Computed values

Ba2LaInSe5 (Cmc21) by r2SCAN+rVV10 -> calculated density 5.52 g/cm³, energy relative to the most stable decomposition products 3 meV per atom, cohesive energy per atom 4.71 eV/atom
(001) GaV2O5 surface (P-1) by r2SCAN+U -> anion-site hydrogen adsorption energy ΔE_ads -0.83 eV
Ba2Ag3In (Cm) by DFT-PBEsol -> calculated density 7.15 g/cm³, energy relative to the most stable decomposition products 29 meV per atom, DOS at the Fermi level 0.55 per eV per atom
Pr2NiZn (Amm2) by DFT (r2SCAN) (remark: 4f levels left out) -> calculated VBM–CBM gap 0.0 eV
NaHg2In2 (I4/mmm) by r2SCAN+rVV10 -> bulk modulus B 36 GPa
Ba3PdZn2 (Pnma) by DFT (r2SCAN) -> formation enthalpy -0.3 eV/atom
molybdenum(III) fluoride (MoF3) (R-3c) by r2SCAN+rVV10 -> formation enthalpy -2.6 eV/atom
(210) double perovskite barium indium niobate surface by DFT (r2SCAN) -> surface energy σ 1.3 J m-2